r²SCAN+rVV10 run on bare Mo(110) slab, MoO2Cl2 adsorbed on a full inhibitor layer of butanoic acid (bound by nPrCOOH → C4H7O* + O* + ½ H2; 3.9 per nm²), less one molecule per cell,, 1.54 nm² cell finished: minimum interatomic distance between O of the adsorbed molecule and Mo of the substrate surface = 2.06 Å, shortest distance from the molecule's Mo to an inhibitor's O = 2.09 Å, z-position of the precursor Mo relative to the top heavy atom of the undisturbed layer = -2.6 Å, sum of the Bader net atomic charges over the adsorbed molecule = -0.84 e
r²SCAN+rVV10 run on amorphous MoO3, OH coverage 4.1 nm⁻² (native MoOx model), acetylacetone (enol) adsorbed, 1.46 nm² cell (remark: a structure isn't fully relaxed; one patch of a glass that a learned potential made) finished: minimum interatomic distance between O of the adsorbed molecule and Mo of the substrate surface = 2.24 Å, minimum interatomic distance between H of the adsorbed molecule and O of the substrate surface = 2.02 Å, maximum adsorption-induced C–O bond stretching in the molecule = 4 %, sum of the Bader net atomic charges over the adsorbed molecule = 0.17 e